First-principles data

Task: estimate the DFT (r2SCAN) result for monoclinic NiRhP3S in Pc.
Answer: ΔE_f -0.61 eV atom⁻¹

Q: What does DFT (r2SCAN) give for chalcopyrite CuBSe2?
A: The atomic volume is 16.9 Å³/atom.

Task: estimate the DFT (r2SCAN) result for orthorhombic RbLa2CuTeS3 in Cmcm.
Answer: atomic volume 29.3 Å³/atom

Q: What does hybrid DFT (HSE06) give for hexagonal Ba3SrNb2O9 in P6_3/m?
A: The computed minimum direct energy gap is 5.18 eV.

Task: estimate the r²SCAN, of the electrons alone result for rhombohedral KPt2S3 in R-3m.
Answer: refractive index (RI) 2.747

Task: estimate the r²SCAN+rVV10 result for rhombohedral Li4CdN2 in R3m.
Answer: ρ_calc 4.18 g/cm3, energy relative to competing phases 131 meV/atom and atomisation energy per atom 2.75 eV atom⁻¹

Q: What does DFT (r2SCAN) give for rhombohedral LiTaS3 in R3c?
A: The conduction-band density of states effective mass is 2.98 m₀, the electron effective mass in the lightest direction is 0.50 m₀, the electron effective mass in the heaviest direction is 0.67 m₀, the interband spacing to the next-higher band at the electron band edge is 0.34 eV, the m*_DOS,h is 1.90 m₀ and the m_h* along the lightest direction is 0.64 m₀.

Q: What does hybrid DFT (HSE06) give for monoclinic KHgAu5S4 in P2/m?
A: The computed E_g is 2.53 eV.

Task: estimate the r²SCAN+rVV10 result for orthorhombic mercury(I) tellurite (Hg2TeO3) in Pma2.
Answer: ΔE_f -0.69 eV atom⁻¹

Q: What does DFT (r2SCAN) give for rhombohedral LaTh2Ni2 in R-3m?
A: The ρ_calc is 8.93 g/cm3 and the atomisation energy per atom is 5.19 eV atom⁻¹.

Task: estimate the DFT (r2SCAN) result for trigonal Na3YBi2 in P-3m1.
Answer: atomic volume 27.9 Å³/atom

Task: estimate the DFT (r2SCAN) result for triclinic K4Ge2SiTe6 in P-1.
Answer: ρ_calc 3.95 g/cm3, energy relative to competing phases 21 meV/atom and atomisation energy per atom 2.98 eV atom⁻¹

Task: estimate the r²SCAN, of the electrons alone result for alpha-hafnium nitride iodide.
Answer: birefringence δ 0.482 and refractive index (RI) 2.357

Q: What does r²SCAN+rVV10 give for cubic scandium monotelluride (ScTe) in Fm-3m?
A: The ΔE_f is -1.29 eV atom⁻¹.

Q: What does DFT (r2SCAN) give for tetragonal Pd6In2B in P4/mmm?
A: The total magnetic moment per atom is 0.00 Bohr magnetons per atom.

Q: What does DFT (r2SCAN) give for cubic Zr4Tc3Pt in Im-3m?
A: The computed E_g is 0.00 eV.

Task: estimate the hybrid DFT (HSE06) result for monoclinic CaGeSiO5 in C2/c.
Answer: computed minimum direct energy gap 5.87 eV, ρ_calc 4.23 g/cm3 and energy relative to competing phases 9 meV/atom

Task: estimate the DFT (PBEsol) result for monoclinic K3Ni2P2 in C2/m.
Answer: total magnetic moment per atom 0.00 Bohr magnetons per atom

Q: What does DFT (PBEsol) give for cubic Sn4P3S in Pm-3m?
A: The compression modulus is 77 GPa.

Task: estimate the DFT (r2SCAN) result for ZnB2S4 in I-4.
Answer: ρ_calc 3.25 g/cm3 and atomisation energy per atom 4.27 eV atom⁻¹

Task: estimate the phonons alone in PBEsol, at 300 K result for Ti2IrB2 in Cmmm.
Answer: electronic mean free path ℓ at T = 300 K 6.2 nm

Task: estimate the hybrid DFT (HSE06) result for Cd3Co2O6 in C2/m.
Answer: computed minimum direct energy gap 2.50 eV

Task: estimate the DFT (r2SCAN) result for trigonal Sr6MgH12Br2 in P-3.
Answer: atomic volume 15.7 Å³/atom

Q: What does DFT (r2SCAN) give for cubic Li2PtSi in F-43m?
A: The solar absorption efficiency of a flat surface is 19 %, the plasmonic figure of merit −ε′/ε″ at 633 nm is 4.16, the reflectivity R(λ = 633 nm) is 89 %, the luminous transmittance in daylight (10 nm film) is 63 %, the ΔR between polarizations at 633 nm is 0 points and the mean interband contribution to Im ε between 800 and 2500 nm is 17.5.